Task: estimate the AM05 result for a neutral Mo vacancy defect in TaW2Mo in Fm-3m, No. 225 (32-site supercell, all Δμ = 0 relative to the elemental phases) (remark: doubtful: it includes the strain energy of another functional's geometry).
Answer: formation energy 5.51 eV

Q: What does r2SCAN+D3(BJ)-ATM give for Sr substituting for Y in Y3AuAl3Ge2 in P31m (1 in 9)?
A: The energy of substitution is 0.90 eV.

Q: What does HSE give for the (100) surface of Pd2GeSi in P21 (14.8 Å film)?
A: The calculated energy gap is 0.00 eV.

Task: estimate the HSE result for Pt on the Pd site (next to 3 Ge and 9 Pd) in Pd25Ge9 in P-3, No. 147 (substitution level 1/25) (remark: doubtful: it includes the strain energy of another functional's geometry).
Answer: energy of substitution 0.21 eV